First-principles data

crystal & space group & system & theory & remark & result & observed \\
\hline
rhombohedral InBiS$_3$ & R3m, rhombohedral & - & r²SCAN+D3(BJ) & - & hole mass (harmonic mean over directions) 0.799 m_e & - \\
tetragonal lanthanum tantalate & I4$_1$/a, tetragonal & external pressure of 20 GPa & GGA-PBEsol & - & hole mass (harmonic mean over directions) 2.036 m_e & - \\
monoclinic SiAsS$_3$ & C2/m, monoclinic & - & vdW-DF-cx & - & hole mass (harmonic mean over directions) 1.306 m_e & - \\
triclinic C$_{10}$H$_{12}$N$_4$O$_5$S & P1, triclinic & - & r²SCAN+D3(BJ) & doubtful & hole mass (harmonic mean over directions) 5.329 m_e & - \\
monoclinic ordered Si$_{0.5}$Ge$_{0.5}$S$_2$ & C2, monoclinic & - & r²SCAN & doubtful: two programs disagree under PBEsol & hole mass (harmonic mean over directions) 1.243 m_e & - \\
trigonal Hg$_2$Pb$_2$SSe$_3$ & P3m1, trigonal & - & mTASK & - & hole mass (harmonic mean over directions) 0.324 m_e & - \\
monoclinic SnPb$_2$CdTe$_3$S & Pm, monoclinic & - & mTASK & doubtful: the gap is so narrow that the bands may be inverted & hole mass (harmonic mean over directions) 0.146 m_e & - \\
Ba2HgP2 & Cmc21 & - & WC & - & hole mass (harmonic mean over directions) 0.239 m_e & - \\
tetragonal red lead & P4$_2$/mbc, tetragonal & -1% (100) biaxial strain & r²SCAN & - & hole mass (harmonic mean over directions) 1.176 m_e; energy relative to the unstrained cell 0.656 meV/atom; mean in-plane stress, positive in tension -0.490 GPa & - \\
monoclinic Bi$_3$AsS$_3$Te$_3$ & Pm, monoclinic & - & r²SCAN+rVV10 & - & hole mass (harmonic mean over directions) 0.237 m_e & - \\
SiH3F & P21/c & +2.25% shear strain between [001] and [010] & r²SCAN+D4 & doubtful & hole mass (harmonic mean over directions) 2.455 m_e & - \\
rhombohedral ScHI$_2$ & R3m, rhombohedral & - & mBJ & - & hole mass (harmonic mean over directions) 0.996 m_e & - \\
trigonal TiCo$_2$Ag$_2$Se$_6$ & P$\bar{3}$1m, trigonal & - & rMS-RPBEl & doubtful: the gap is so narrow that the bands may be inverted & hole mass (harmonic mean over directions) 0.326 m_e & - \\
orthorhombic ordered Hg$_{0.5}$Mg$_{0.5}$Se & Cmc2$_1$, orthorhombic & - & TM & - & hole mass (harmonic mean over directions) 0.565 m_e & - \\
hexagonal AgCuY$_2$O$_4$ & P$\bar{6}$m2, hexagonal & - & DFT-LDA & doubtful & hole mass (harmonic mean over directions) 5.865 m_e & - \\
monoclinic C$_4$H$_9$NO$_4$Se & Pc, monoclinic & external pressure of 1.5 GPa & DFT-LDA & - & hole mass (harmonic mean over directions) 1.806 m_e & - \\
monoclinic InAg$_3$P$_2$O$_8$ & C2/m, monoclinic & -1.5% (001) biaxial strain & AK13 & - & hole mass (harmonic mean over directions) 3.272 m_e & - \\
orthorhombic ordered Cs$_{1.5}$Rb$_{0.5}$Se & Ibam, orthorhombic & - & r²SCAN & doubtful & hole mass (harmonic mean over directions) 2.641 m_e & - \\
triclinic C$_{11}$H$_{13}$ClN$_2$O & P$\bar{1}$, triclinic & under uniaxial strain of +1% in the [100] direction & HSE06+D3 & doubtful & hole mass (harmonic mean over directions) 5.696 m_e & - \\
monoclinic Li$_2$MgSiS$_2$Se$_2$ & C2, monoclinic & - & GGA-PBEsol & - & hole mass (harmonic mean over directions) 1.335 m_e; shear modulus (Hill average) 16.45 GPa; Young's modulus (Hill average) 43.63 GPa; Poisson's ratio (Hill average) 0.326; longitudinal speed of sound in a polycrystal 4.766 km/s & - \\
chloranil (C$_6$Cl$_4$O$_2$) & - & -0.75% (001) biaxial strain & r²SCAN+rVV10 & - & hole mass (harmonic mean over directions) 2.370 m_e & - \\
trigonal Nb$_2$Na$_2$Se$_3$Te & P3m1, trigonal & - & HSE & doubtful & hole mass (harmonic mean over directions) 0.679 m_e & - \\
tetragonal MgAg$_2$SiO$_4$ & I$\bar{4}$, tetragonal & external pressure of 8 GPa & GGA-PBEsol & - & hole mass (harmonic mean over directions) 2.260 m_e & - \\
zircon-type hafnium silicate & - & +1.5% axial strain along [110] at fixed cross-section & GGA-PBEsol & - & hole mass (harmonic mean over directions) 2.229 m_e; energy relative to the unstrained cell 2.001 meV/atom; uniaxial stress, positive in tension 4.437 GPa & - \\
orthorhombic ScHSSe & Cmc2$_1$, orthorhombic & +1% (010) biaxial strain & r²SCAN+rVV10 & - & hole mass (harmonic mean over directions) 0.526 m_e; energy relative to the unstrained cell 1.448 meV/atom; mean in-plane stress, positive in tension 1.084 GPa & - \\
monoclinic C$_5$H$_8$NO$_3$PTe & P2$_1$/c, monoclinic & - & HSE06+D3 & doubtful & hole mass (harmonic mean over directions) 5.034 m_e & - \\
ZnTe & F-43m & - & r²SCAN & - & hole mass (harmonic mean over directions) 0.226 m_e & hole mass 0.65 m_e (298 K) \\
CTe2 & P42/mnm & - & DFT-LDA & - & hole mass (harmonic mean over directions) 0.405 m_e & - \\
monoclinic In$_2$Pt$_4$Ti$_3$ZrSb$_2$ & C2, monoclinic & in the unit cell of ZrTi$_3$Ni$_4$In$_2$Sb$_2$ & GGA-PBEsol & - & hole mass (harmonic mean over directions) 0.913 m_e & - \\
rhombohedral CoRhTiGe & R3m, rhombohedral & -1.6% (0001) biaxial strain & GGA-PBEsol & doubtful: the gap is so narrow that the bands may be inverted & hole mass (harmonic mean over directions) 0.423 m_e & - \\
C3BrN & P21/m & - & r²SCAN+D3(BJ) & - & hole mass (harmonic mean over directions) 1.418 m_e & - \\
triclinic C$_{16}$H$_{12}$N$_8$Se$_2$ & P$\bar{1}$, triclinic & external pressure of 1.5 GPa & r²SCAN+D3(BJ) & doubtful & hole mass (harmonic mean over directions) 3.169 m_e & - \\